DFT results

crystal, space group, system, functional, result
ZnO, R3m, "(11-20) surface, 4.8 Å film", HSE06, avg. NN distance rNN 1.894 Å; geometric slab thickness excluding atomic radii 3.218 Å; minimum interatomic distance 1.853 Å
Li6NCl3, P-3m1, "(11-20) surface, 7.2 Å film", PBEsol, electron affinity 1.83 eV
ordered Ba0.5Sr0.5, "P-3m1, #164", "(10-10)-oriented surface, 11.0 Å film", PBEsol, surface energy γ 0.39 J m⁻²
Sc5IrPt4, P4/mmm, "neutral Pt vacancy (14-fold site), 40-atom cell, from the pure elements", r2SCAN, formation energy 2.45 eV
Zr3MgN, "Pmmm, #47", "arsenic on the nitrogen site, 1 in 6", PBEsol, density of states within about 0.4 eV of the Fermi energy 0.722 states/eV per atom
Hf4CN3, "P-3m1, #164", -, PBEsol, c33 580.4 GPa; c44 129.3 GPa; Voigt-Reuss-Hill Poisson ratio ν_VRH 0.239; longitudinal wave speed cL in a polycrystal 5.982 km/s; aggregate shear-wave velocity VS 3.505 km/s; Debye temperature ΘD from the average sound velocity 510.5 K
Sc3C, R-3m, "neutral Sc vacancy (3-fold site), 36-atom cell", r2SCAN, average nearest-neighbor outward relaxation at the defect site 0.200 Å; greatest distance moved by any host atom 0.207 Å
Au2PtLa8, "C2/m, #12", -, r²SCAN+D3(BJ), density of states within about 0.4 eV of the Fermi energy 0.957 states/eV per atom